First-principles data

Ag2Ga (space group P-62m) was studied in r2SCAN, where its density equals 9.42 g/cm³, its energy above competing phases equals 1 meV/atom, its cohesive energy equals 2.87 eV/atom and its states at Fermi level equals 0.31 per eV per atom.
CaTa3Ru4 (space group Im-3m) was studied in r2SCAN, where its density equals 12.73 g/cm³, its energy above competing phases equals 135 meV/atom, its cohesive energy equals 6.62 eV/atom and its states at Fermi level equals 0.48 per eV per atom.
Within r2SCAN, Pd6Pb2B (space group Fm-3m) is found to have a density of 12.17 g/cm³, an energy above competing phases of 21 meV/atom, a cohesive energy of 4.32 eV/atom and a states at Fermi level of 0.56 per eV per atom.
NbGe2 (space group I4/mmm) was studied in r2SCAN, where its density equals 8.11 g/cm³, its energy above competing phases equals 85 meV/atom, its cohesive energy equals 4.97 eV/atom and its states at Fermi level equals 0.29 per eV per atom. Measurements on NbGe2 (CrSi2 type, P6222) find a density of 8.2 g/cm³ (x-ray density).
Within r2SCAN+rVV10, Co2AuSe4 (space group Fd-3m) is found to have a density of 8.03 g/cm³, an energy above competing phases of 38 meV/atom, a cohesive energy of 3.79 eV/atom and a states at Fermi level of 0.40 per eV per atom.
Nb4CoGa (space group Cmmm) was studied in r2SCAN, where its density equals 8.57 g/cm³, its energy above competing phases equals 30 meV/atom, its cohesive energy equals 5.75 eV/atom and its states at Fermi level equals 0.75 per eV per atom.
MgHfN2 (space group R-3m) was studied in r2SCAN, where its density equals 8.55 g/cm³, its energy above competing phases equals 13 meV/atom and its cohesive energy equals 6.08 eV/atom.
Sr3AlP3 (space group P63/m) was studied in r2SCAN, where its density equals 3.02 g/cm³ and its cohesive energy equals 3.93 eV/atom.
Mg4ZnO5 (space group P-1) was studied in r2SCAN, where its density equals 4.30 g/cm³, its energy above competing phases equals 18 meV/atom and its cohesive energy equals 4.94 eV/atom.
Within r2SCAN+rVV10, Ba3Bi2O (space group Cmcm) is found to have a density of 6.67 g/cm³, an energy above competing phases of 58 meV/atom, a cohesive energy of 4.09 eV/atom and a states at Fermi level of 0.19 per eV per atom.
Ge8AsTe (space group Cmc21) was studied in r2SCAN+D4, where its density equals 5.18 g/cm³ and its energy above competing phases equals 21 meV/atom.
Zr5TiMo12O47Se (space group Cm) was studied in r2SCAN+rVV10, where its density equals 4.00 g/cm³, its energy above competing phases equals 51 meV/atom and its cohesive energy equals 6.16 eV/atom.
Within r2SCAN, CaMg2Zr3N6 (space group R3m) is found to have a density of 4.77 g/cm³, an energy above competing phases of 88 meV/atom and a cohesive energy of 5.85 eV/atom.
Within r2SCAN, Cu2CdO4 (space group I4_1/a) is found to have a density of 6.75 g/cm³, an energy above competing phases of -65 meV/atom and a cohesive energy of 3.76 eV/atom.
Within r2SCAN, Ca2YNbO6 (space group P2_1/c) is found to have a density of 4.55 g/cm³, an energy above competing phases of 10 meV/atom and a cohesive energy of 6.56 eV/atom.
LuVO4 (space group Cmcm) was studied in r2SCAN, where its density equals 5.61 g/cm³, its energy above competing phases equals 77 meV/atom and its cohesive energy equals 6.56 eV/atom. As measured, LuVO4 (zircon-type, I41/amd) has a density of 6.266 g/cm³ (single crystal, 296 K, X-ray density, single-crystal X-ray diffraction).